Computed values

[r2SCAN meta-GGA] intermetallic Ni7Ag2 (No. 189), on the lattice of Ni7Cu2 (remark: doubtful): shear modulus (VRH average) = 44.03 GPa, E_Hill = 125.9 GPa, elastic modulus C11 = 376.2 GPa, elastic modulus C12 = 318.3 GPa, elastic modulus C13 = 191.2 GPa, elastic modulus C33 = 530.9 GPa
[MACE-MPA-0 (machine-learned potential)] niobium chromium boride NbCr2B4 (No. 71): shear modulus (VRH average) = 197.9 GPa, E_Hill = 486.8 GPa, ν_VRH = 0.230, longitudinal wave velocity of the polycrystalline aggregate = 9.359 km/s, polycrystalline shear wave velocity = 5.544 km/s, Debye temperature derived from elastic moduli = 884.0 K
[EAM (force field)] Ta2Mo5 (I4/mmm): shear modulus (VRH average) = 103.6 GPa, E_Hill = 272.0 GPa, elastic modulus C11 = 373.1 GPa, elastic modulus C12 = 175.8 GPa, elastic modulus C13 = 174.7 GPa, elastic modulus C33 = 383.2 GPa
[MACE-MPA-0 (machine-learned potential)] mercury indium oxide HgIn2O4 (No. 227): shear modulus (VRH average) = 30.92 GPa, E_Hill = 84.74 GPa, elastic modulus C11 = 129.2 GPa, elastic modulus C12 = 98.53 GPa, elastic modulus C44 = 49.28 GPa, ν_VRH = 0.370
[PET-OMat-S (machine-learned potential)] intermetallic La5Ga2Sn (No. 140): shear modulus (VRH average) = 14.92 GPa, E_Hill = 39.74 GPa, elastic modulus C11 = 68.08 GPa, elastic modulus C12 = 25.86 GPa, elastic modulus C13 = 34.26 GPa, elastic modulus C33 = 39.84 GPa
[DFT (PBEsol)] Ba5Sb2OTe (P4/mmm): shear modulus (VRH average) = 19.78 GPa, E_Hill = 50.09 GPa, elastic modulus C11 = 70.82 GPa, elastic modulus C12 = 21.42 GPa, elastic modulus C13 = 18.45 GPa
[MACE-MPA-0 (machine-learned potential)] Zn2HgS2Te (Imm2): shear modulus (VRH average) = 19.17 GPa, E_Hill = 50.87 GPa, ν_VRH = 0.327, longitudinal wave velocity of the polycrystalline aggregate = 3.576 km/s, polycrystalline shear wave velocity = 1.814 km/s, Debye temperature derived from elastic moduli = 207.4 K
[MACE-MPA-0 (machine-learned potential)] intermetallic Sc5Ga3 (No. 123) (remark: doubtful: it relaxed to a cell whose proportions differ from the given one's by over 8%): shear modulus (VRH average) = 22.61 GPa, E_Hill = 61.06 GPa, elastic modulus C11 = 98.66 GPa, elastic modulus C12 = 47.29 GPa, elastic modulus C13 = 67.02 GPa, elastic modulus C33 = 66.61 GPa
[PET-OMat-S (machine-learned potential)] lanthanum titanium selenide La5TiSe4 (No. 87): shear modulus (VRH average) = 19.78 GPa, E_Hill = 52.93 GPa, elastic modulus C11 = 93.95 GPa, elastic modulus C12 = 36.37 GPa, elastic modulus C13 = 27.21 GPa, elastic modulus C33 = 122.2 GPa
[SevenNet-0 (machine-learned potential)] cadmium mercury zinc sulfide Cd2HgZnS4 (No. 8): shear modulus (VRH average) = 17.09 GPa, E_Hill = 46.34 GPa, highest Gamma-point phonon wavenumber of the calculated cell = 282.1 cm^-1, energy measured from that of the Pm ordering with an unlike-pair fraction of 62% = -2.860 meV atom⁻¹, ν_VRH = 0.356, longitudinal wave velocity of the polycrystalline aggregate = 3.846 km/s
[MACE-MPA-0 (machine-learned potential)] ruthenium cobalt silicide RuCoSi (No. 129): shear modulus (VRH average) = 70.22 GPa, E_Hill = 188.7 GPa, elastic modulus C11 = 241.2 GPa, elastic modulus C12 = 215.5 GPa, elastic modulus C13 = 138.7 GPa, elastic modulus C33 = 346.8 GPa
[PET-OMat-S (machine-learned potential)] intermetallic ScTiIr2 (No. 123): shear modulus (VRH average) = 75.75 GPa, E_Hill = 199.0 GPa, elastic modulus C11 = 295.4 GPa, elastic modulus C12 = 99.37 GPa, elastic modulus C13 = 130.3 GPa, elastic modulus C33 = 288.6 GPa
[PET-OMat-S (machine-learned potential)] hafnium zirconium palladium antimonide Hf3Zr3PdSb2 (No. 189): shear modulus (VRH average) = 49.22 GPa, E_Hill = 129.7 GPa, elastic modulus C11 = 187.8 GPa, elastic modulus C12 = 81.03 GPa, elastic modulus C13 = 99.09 GPa, elastic modulus C33 = 137.7 GPa
[MACE-MPA-0 (machine-learned potential)] Al1 Ir4 Ru8 Ta1 Ti2 (No. 42): shear modulus (VRH average) = 111.0 GPa, E_Hill = 292.9 GPa, ν_VRH = 0.320, longitudinal wave velocity of the polycrystalline aggregate = 5.590 km/s, polycrystalline shear wave velocity = 2.879 km/s, Debye temperature derived from elastic moduli = 392.9 K
[PET-OMat-S (machine-learned potential)] intermetallic HfTiZr4Sn4 (No. 83): shear modulus (VRH average) = 59.45 GPa, E_Hill = 150.3 GPa, elastic modulus C11 = 179.1 GPa, elastic modulus C12 = 77.13 GPa, elastic modulus C13 = 73.39 GPa, elastic modulus C33 = 152.2 GPa
[PET-OMAD-S (machine-learned potential)] Ta8Mg (I4/mmm): shear modulus (VRH average) = 31.45 GPa, E_Hill = 88.36 GPa, elastic modulus C11 = 170.1 GPa, elastic modulus C12 = 146.5 GPa, elastic modulus C13 = 144.2 GPa, elastic modulus C33 = 186.7 GPa
[MACE-MPA-0 (machine-learned potential)] O1 Pt2 Se1 (No. 123): shear modulus (VRH average) = 14.41 GPa, E_Hill = 41.87 GPa, elastic modulus C11 = 160.2 GPa, elastic modulus C12 = 155.3 GPa, elastic modulus C13 = 111.6 GPa, elastic modulus C33 = 264.9 GPa
[MACE-MPA-0 (machine-learned potential)] potassium indium arsenide KInAs (No. 12), on the lattice of RbInAs: shear modulus (VRH average) = 6.24 GPa, E_Hill = 16.78 GPa, ν_VRH = 0.344, longitudinal wave velocity of the polycrystalline aggregate = 2.662 km/s, polycrystalline shear wave velocity = 1.297 km/s, Debye temperature derived from elastic moduli = 133.7 K
[Stillinger-Weber (force field)] Cd7 Hg1 Se1 Te7 (No. 25): shear modulus (VRH average) = 19.91 GPa, E_Hill = 51.84 GPa, ν_VRH = 0.302, longitudinal wave velocity of the polycrystalline aggregate = 3.383 km/s, polycrystalline shear wave velocity = 1.802 km/s, Debye temperature derived from elastic moduli = 186.5 K
[PET-MAD-S 1.6 (machine-learned potential)] As1 In8 P3 Sb2 (No. 6): shear modulus (VRH average) = 15.71 GPa, E_Hill = 43.00 GPa, ν_VRH = 0.368, longitudinal wave velocity of the polycrystalline aggregate = 3.415 km/s, polycrystalline shear wave velocity = 1.560 km/s, Debye temperature derived from elastic moduli = 180.4 K
[SevenNet-l3i5 (machine-learned potential)] yttrium indium nitride Y3InN (No. 221), on the lattice of Y3TiN: shear modulus (VRH average) = 40.85 GPa, E_Hill = 104.4 GPa, elastic modulus C11 = 137.8 GPa, elastic modulus C12 = 48.55 GPa, elastic modulus C44 = 38.52 GPa, ν_VRH = 0.278
[MACE-MPA-0 (machine-learned potential)] intermetallic Zr2PtPd (No. 11): shear modulus (VRH average) = 40.11 GPa, E_Hill = 109.3 GPa, ν_VRH = 0.363, longitudinal wave velocity of the polycrystalline aggregate = 4.235 km/s, polycrystalline shear wave velocity = 1.964 km/s, Debye temperature derived from elastic moduli = 245.4 K
[DFT (PBEsol)] F2 I2 Rb2 Zn1 (No. 139): shear modulus (VRH average) = 7.31 GPa, E_Hill = 19.16 GPa, elastic modulus C11 = 34.05 GPa, elastic modulus C12 = 30.57 GPa, elastic modulus C13 = 4.41 GPa
[MACE-MPA-0 (machine-learned potential)] lanthanum tin germanide La3Sn4Ge2 (No. 12): shear modulus (VRH average) = 21.08 GPa, E_Hill = 55.93 GPa, ν_VRH = 0.327, longitudinal wave velocity of the polycrystalline aggregate = 3.465 km/s, polycrystalline shear wave velocity = 1.758 km/s, Debye temperature derived from elastic moduli = 193.1 K